Computed values

Calculations on the band of the antisymmetric C-H stretch of CH2 bonded to two C (2 modes per cell) at the reacting site after the step O-H* + SiMe3(NC4H8) → O-SiMe2(NC4H8)* + CH4 on amorphous SiO₂ with a surface OH density of 4.1 nm⁻² (cell area 1.5 nm²) with r2SCAN+rVV10 (remark: such values missed their lab check in r2SCAN+rVV10; one small patch, and a learned potential made the glass; the product may have lower forms) yield an intensity-weighted mean harmonic frequency of 3103 cm⁻¹, an anharmonic wavenumber estimated from a Morse potential of 2975 cm⁻¹ and a harmonic wavenumber with deuterium substituted for hydrogen of 2300 cm⁻¹.

With r2SCAN+rVV10, we obtain for the band of the scissor of SiH2 bonded to Cl and Si (one mode per cell) at the reacting site after the step SiH2Cl2(g) → SiH2Cl* + Cl* (at two neighbouring top atoms (bare Si and bare Si)) on otherwise H-saturated Si(111) surface (cell area 1.2 nm²) (remark: the product may have lower forms) a harmonic frequency ω of 928 cm⁻¹ and a harmonic wavenumber with deuterium substituted for hydrogen of 671 cm⁻¹.

Calculations on the band of the C-H stretch of CH3 bonded to C (the lower in wavenumber of 2 such; one mode per cell) at the reacting site after the step ZnEt2 → ZnEt* + Et* on adsorbate-free Mo(110) (cell area 1.1 nm²) with rev-vdW-DF2 (remark: such values missed their lab check in r2SCAN+rVV10; the product may have lower forms) yield a harmonic frequency ω of 2272 cm⁻¹.

Calculations on the band of the bend of NH bonded to two Si (the lower in wavenumber of 2 such; one mode per cell) at the reacting site after the step N-H* + N-Hf(NH2)3* → (N)2Hf(NH2)2* + NH3 (earlier: HfCl4 binds at N-H and loses Cl as HCl, then NH3 replaces the grafted group's Cl with NH2, releasing HCl (three times)) on NH₂/NH-terminated β-Si₃N₄(0001) (6.0 NH₂ nm⁻², 6.0 NH nm⁻²) (cell area 1.5 nm²) with PBEsol (remark: such values missed their lab check in r2SCAN+rVV10; the product may have lower forms; less sure, as it couples to atoms that were held) yield a harmonic frequency ω of 692 cm⁻¹.

Calculations on a Nᵢ center in β-SiC (3C polytype, charge -1, C1 symmetry, local vibrational mode: the highest of 2) with PBEsol at r2SCAN's lattice yield a harmonic frequency ω of 1338 cm⁻¹.

Calculations on Be on Ga's site next to a vacancy of O in beta-Ga2O3 (C2/m) (charge -1, at a 6-fold site of Ga and a 3-fold site of O, C1 but nearly Cs symmetry, local vibrational mode: the highest of 2) with RPBE at r2SCAN's lattice (remark: its lab check passed, but had no case like this) yield a harmonic frequency ω of 895 cm⁻¹.

Calculations on Nᵢ–B_Al in wurtzite AlN (charge +1, Cs symmetry, local vibrational mode: the highest of 2, mainly a stretch of N-N) with PBEsol at r2SCAN's lattice (remark: the ground state's spin is unsure) yield a harmonic frequency ω of 1454 cm⁻¹.

Calculations on interstitial O next to interstitial O in HfO2 (Pca21) (charge +2, at a 3-fold site of O, C1 symmetry, local vibrational mode: the 3rd highest of 3, mainly a stretch of O-O) with PBEsol at r2SCAN's lattice (remark: its lab check passed, but had no case like this) yield a harmonic frequency ω of 824 cm⁻¹.

Calculations on the band of the umbrella of CH3 bonded to Pt (the higher in wavenumber of 2 such; one mode per cell) at the reacting site after the step Pt(MeCp)Me3 → C9H15Pt* + H* (Pt(MeCp)Me3 dissociates at a C-H bond of the ring's methyl) on adsorbate-free Ir(111) (cell area 1.0 nm²) with r2SCAN+rVV10 (remark: such values missed their lab check in r2SCAN+rVV10; the product may have lower forms) yield a harmonic frequency ω of 1272 cm⁻¹ and a harmonic wavenumber with deuterium substituted for hydrogen of 974 cm⁻¹.

With r2SCAN, we obtain for N on O's site next to W on In's site in bixbyite In2O3 (Ia-3) (charge +2, C1 symmetry, local vibrational mode: the highest of 6, mainly a stretch of W-N) (remark: its lab check passed, but had no case like this) a harmonic frequency ω of 921 cm⁻¹ and a harmonic vibrational frequency with the defect's ¹⁴N replaced by ¹⁵N of 895 cm⁻¹.

With rev-vdW-DF2, we obtain for the band of the Ti-N stretch of N bonded to Mo and five Ti (one mode per cell) at the reacting site after the step MoO2Cl2 → MoO2Cl* + Cl* on pristine TiN(100) (cell area 1.2 nm²) (remark: such values missed their lab check in r2SCAN+rVV10; the product may have lower forms) a harmonic frequency ω of 448 cm⁻¹.

Calculations on Mg on In's site next to P on In's site in zinc-blende InP (F-43m) (charge +1, Cs symmetry, local vibrational mode: the highest of 12 found about its light atoms) with RPBE at r2SCAN's lattice (remark: further local modes may be missing) yield a harmonic wavenumber for a supercell of 64 lattice sites with single-k-point sampling of 398 cm⁻¹.

With PBEsol at r2SCAN's lattice, we obtain for Hᵢ–Si_La in hexagonal La₂O₃ (charge -2, C1 symmetry, local vibrational mode: the highest of 5) (remark: the structure may be metastable in r2SCAN) a harmonic frequency ω of 1027 cm⁻¹.

With RPBE at r2SCAN's lattice, we obtain for Sn_Zn–Al_Zn in wurtzite ZnO (charge +1, Cs symmetry, local vibrational mode: the highest of 7, mainly a stretch of O-Al) (remark: its lab check passed, but had no case like this; the structure may be metastable in r2SCAN) a harmonic frequency ω of 715 cm⁻¹.

With RPBE at r2SCAN's lattice, we obtain for Si on Ga's site next to Si on Ga's site in zinc-blende GaP (F-43m) (charge +1, C2v symmetry, local vibrational mode: the 2nd highest of 6, shared by the defect's Si and Si) a harmonic wavenumber for a supercell of 64 lattice sites with single-k-point sampling of 450 cm⁻¹.

With rev-vdW-DF2, we obtain for the band of the symmetric Ru-C stretch of CH3 bonded to three Ru (3 modes per cell) at the reacting site after the step AlMe2* → AlMe* + Me* (earlier: AlMe3 monomer dissociates at its bond to Me) on adsorbate-free Ru(0001) (cell area 1.0 nm²) (remark: such values missed their lab check in r2SCAN+rVV10; one Me had left the Al atom beforehand, which the equation doesn't show; the product may have lower forms) an intensity-weighted mean harmonic frequency of 375 cm⁻¹.